DFT-PBE predicts that the (010) surface of YSc2N3 (C2/m) (14.8 Å film) has a mean nearest-neighbour distance of 2.216 angstrom, a height difference between the highest and lowest nuclei in the film of 13.21 angstrom and a shortest interatomic contact of 2.093 angstrom.
DFT-PBEsol predicts that Lu2PBi (No. 166) has a density of electronic states g(E) within roughly 0.2 eV on either side of the Fermi level of 0.332 states/eV per atom and a mean Fermi speed of 5.535 10⁵ m/s.